DFT results

Task: estimate the r2SCAN result for Mn₃O₂Te (space group No. 72).
Answer: calculated density 5.31 g/cc and E_coh per atom 4.30 eV per atom

Q: What does r2SCAN give for CaTcO₃ (space group No. 167)?
A: The heat of formation is -2.41 eV per atom.

Task: estimate the r²SCAN+rVV10 result for ScNbSe4 (space group P-3m1).
Answer: net magnetization 0.00 μB per atom

Q: What does r²SCAN+rVV10 give for Y₂Co₂Se₅ (space group No. 8)?
A: The calculated density is 5.09 g/cc, the E_hull (compound itself excluded from the hull) is 44 meV per atom and the E_coh per atom is 4.88 eV per atom.

Task: estimate the r²SCAN+rVV10 result for ScCr₂As₂ (space group No. 129).
Answer: volume per atom 17.1 Å^3/atom

Q: What does r²SCAN+rVV10 give for RbPbCl3 (space group Cmcm)?
A: The modulus of rigidity (G) is 9 GPa and the Young's modulus is 23 GPa.

Q: What does r2SCAN give for NiFeCrS₄ (space group No. 74)?
A: The maximum on-site magnetic moment is 3.39 μ_B, the Js is 0.00 T and the energy advantage of parallel spin alignment over the best alternative arrangement is -36 meV per magnetic atom.

Q: What does r2SCAN give for a (203̄)-oriented Ti₅O₇ surface (space group No. 12)?
A: The specific surface energy is 1.00 J m⁻².

Task: estimate the PBEsol result for the (101) surface of LuCoC (space group P21/c) (no spin).
Answer: work function φ 3.16 eV

Q: What does r2SCAN give for SrRu₂SiBi₂ (space group No. 1)?
A: The calculated density is 8.47 g/cc, the E_hull (compound itself excluded from the hull) is 84 meV per atom, the E_coh per atom is 4.43 eV per atom and the DOS at the Fermi level is 0.39 per eV per atom.

Task: estimate the r2SCAN result for GdAlO3 perovskite (space group Pnma).
Answer: calculated density 7.44 g/cc, E_hull (compound itself excluded from the hull) -19 meV per atom and E_coh per atom 6.81 eV per atom
Experimentally, it has a density of 7.44 g/cm³ (perovskite).

Task: estimate the r²SCAN+rVV10 result for Ni₃GaP₃ (space group No. 44).
Answer: heat of formation -0.32 eV per atom

Q: What does r²SCAN+rVV10 give for a (103)-oriented Ac₂O₂Se surface (space group No. 139)?
A: The specific surface energy is 0.85 J m⁻².

Q: What does r2SCAN give for LaMnCo₈Si₄ (space group No. 140)?
A: The maximum on-site magnetic moment is 2.84 μ_B, the Js is 0.79 T, the abs(P(EF)) is 93 % and the energy advantage of parallel spin alignment over the best alternative arrangement is 14 meV per magnetic atom.

Task: estimate the r2SCAN result for the (110) surface of Tl2RaGeTe4 (space group P-421c).
Answer: specific surface energy 0.17 J m⁻²

Q: What does r²SCAN+rVV10 give for Y₂TaTe₅ (space group No. 149) (remark: the magnetic order is undecided)?
A: The net magnetization is 0.00 μB per atom.

Task: estimate the r2SCAN result for Ta₃Ni₄ (space group No. 139).
Answer: volume per atom 13.7 Å^3/atom

Q: What does BEEF-vdW against the same mixture relaxed again give for TiW₃Si₂ (space group No. 15) (compare: mixture)?
A: The ΔE vs. competing-phase mixture (BEEF-vdW) is 24 meV per atom.

Task: estimate the r2SCAN result for GaSi (space group P-3m1).
Answer: calculated density 3.72 g/cc, E_hull (compound itself excluded from the hull) 285 meV per atom, E_coh per atom 3.47 eV per atom and DOS at the Fermi level 0.27 per eV per atom

Q: What does r2SCAN give for a (130)-oriented CoPd surface (space group No. 63)?
A: The work function φ is 4.69 eV.

Q: What does r²SCAN+rVV10 give for Bi₂AlO₅ (space group No. 15)?
A: The volume per atom is 14.4 Å^3/atom.

Task: estimate the r2SCAN result for Na₂BeSiO₄ (space group No. 82).
Answer: calculated density 2.91 g/cc, E_hull (compound itself excluded from the hull) 10 meV per atom and E_coh per atom 5.42 eV per atom

Task: estimate the r2SCAN result for La₁₂CoNi₆ (space group No. 204).
Answer: maximum on-site magnetic moment 2.03 μ_B, Js 0.02 T, abs(P(EF)) 1 % and energy advantage of parallel spin alignment over the best alternative arrangement 4 meV per magnetic atom

Q: What does r²SCAN+rVV10 give for LuAl3O6 (space group C2/c)?
A: The volume per atom is 10.4 Å^3/atom.